DFT results

Crystal & System & Method & Remark & Result \\
\hline
amorphous As2Se3 & reaction Se-Se + H2 → Se-H + H-Se of one molecule with one Se-Se bond, at one 2.36 Å bond picked as typical, with the attacked Se bonded to 1 Se and 1 As, and the leaving Se to 1 Se and 1 As at an angle of 97° to the bond & r2SCAN+rVV10 & this method missed its lab check on reaction energies; a learned potential made the glass & free energy of reaction (each gas at 1 bar, 25 °C) 0.54 eV; free energy of reaction (each gas at 1 bar, 400 °C) 0.97 eV; free energy of reaction (each gas at 1 bar, 900 °C) 1.54 eV \\
non-crystalline Al$_{3}$O$_{3}$N & reaction Al-O + HCl → Al-Cl + H-O of one molecule with one Al-O bond, attack on Al bonded to 4 O and 1 N, at one 1.95 Å bond chosen for a low-energy TS, the leaving O linking 3 Al with angles of 109° and 138° to that bond & r2SCAN+rVV10 & this method missed its lab check on reaction energies; a learned potential made the glass; other bonds change too; the search is unsure in glasses with a metal; the molecule falls apart with no barrier & free energy of reaction (each gas at 1 bar, 25 °C) 1.29 eV; free energy of reaction (each gas at 1 bar, 400 °C) 1.90 eV; free energy of reaction (each gas at 1 bar, 900 °C) 2.70 eV \\
non-crystalline WO$_{3}$ & reaction W-O + H2O → W-OH + H-O of one molecule with one W-O bond, typical site: r(W–O) = 1.69 Å, attacked W bonded to 5 O, leaving O bonded to 1 W & r2SCAN+rVV10 & this method missed its lab check on reaction energies; a learned potential made the glass; its cells are open ones, with large voids; the search is unsure in glasses with a metal; the attacked bond doesn't fully break & free energy of reaction (each gas at 1 bar, 25 °C) 0.23 eV; free energy of reaction (each gas at 1 bar, 400 °C) 0.83 eV; free energy of reaction (each gas at 1 bar, 900 °C) 1.57 eV \\
porous carbon-doped oxide (SiCOH) with a methyl-to-silicon ratio of 2:3 (Si$_{27}$C$_{18}$O$_{45}$H$_{54}$ supercell) & reaction Si-CH3 + H2S → Si-SH + CH4 of one molecule with one Si-CH3 bond, for one 1.84 Å Si–C bond selected for low product energy, attacked Si coordinated by 3 O and 1 C, leaving C by 3 H and 1 Si, at 109°, 111° and 113° to the breaking bond & r2SCAN+rVV10 & this method missed its lab check on reaction energies; the glass is a bond-switching model & free energy of reaction (each gas at 1 bar, with the by-product removed to the gas, 25 °C) -0.60 eV; free energy of reaction (each gas at 1 bar, with the by-product removed to the gas, 400 °C) -0.52 eV; free energy of reaction (each gas at 1 bar, with the by-product removed to the gas, 900 °C) -0.39 eV \\
Si$_{30}$B$_{8}$O$_{72}$ model of borosilicate glass with four B for every 15 Si & reaction Si-O + HCl → Si-Cl + H-O of one molecule with one Si-O bond, single site chosen for low TS energy, bond length: 1.62 Å, attacked Si coordination: 4 O, leaving O coordination: 1 B + 1 Si, bond angle at that O: 136° & r2SCAN+rVV10 & this method missed its lab check on reaction energies; the glass is a bond-switching model & free energy of reaction (each gas at 1 bar, 25 °C) 0.63 eV; free energy of reaction (each gas at 1 bar, 400 °C) 1.21 eV; free energy of reaction (each gas at 1 bar, 900 °C) 1.94 eV \\
phosphosilicate glass with one P to eight Si (modelled as Si32P4O74) & reaction P-O + CH3OH → P-OCH3 + H-O of one molecule with one P-O bond, at one 1.59 Å bond picked for a low product, with the attacked P bonded to 4 O, and the leaving O to 2 P at an angle of 132° to the bond & r2SCAN+rVV10 & this method missed its lab check on reaction energies; the glass is a bond-switching model & free energy of reaction (each gas at 1 bar, 25 °C) -0.31 eV; free energy of reaction (each gas at 1 bar, 400 °C) 0.40 eV; free energy of reaction (each gas at 1 bar, 900 °C) 1.31 eV \\